According to r²SCAN+rVV10, bis(ethylcyclopentadienyl)ruthenium adsorbed on a full inhibitor layer of phenol (bound by phenol → C6H5O* + H*; 1.7 per nm²) on amorphous Si3N4, surface groups: 4.3 NH2/nm² + 4.3 NH/nm² (1.16 nm² supercell) (remark: one patch of a glass that a learned potential made; the slab has a lower form) has a d_min(H_mol–H_surf) of 2.01 Å, a height of the precursor's Ru relative to the undisturbed layer's topmost non-H atom of -1.1 Å and a net QTAIM (Bader) charge of the adsorbed species of -0.01 e.

According to r²SCAN+rVV10, H2 adsorbed on a full inhibitor layer of methanethiol (bound by MeSH → CH3S* + ½ H2; 8.1 per nm²) on clean W(110) (1.48 nm² supercell) has a d_min(H_mol–H_surf) of 2.38 Å and a net QTAIM (Bader) charge of the adsorbed species of 0.00 e.

According to r²SCAN+rVV10, H2 adsorbed on TiN(111) with a complete layer of O on the next layer's N sites and H on every third O, carrying the product of O-H* + MoO2Br2 → O-MoO2Br* + HBr (0.93 nm² supercell) (remark: the reference surface relaxed to a lower form) has a d_min(H_mol–H_surf) of 2.38 Å and a net QTAIM (Bader) charge of the adsorbed species of 0.00 e.

According to r²SCAN+rVV10, H2 adsorbed on Si(100)-(2×1), with one H on each dimer atom, carrying the product of Si-H* + MoCp2H2 → Si-MoH2(C5H5)* + CpH (1.18 nm² supercell) (remark: the precursor's own reaction is doubtful) has a d_min(H_mol–H_surf) of 2.69 Å.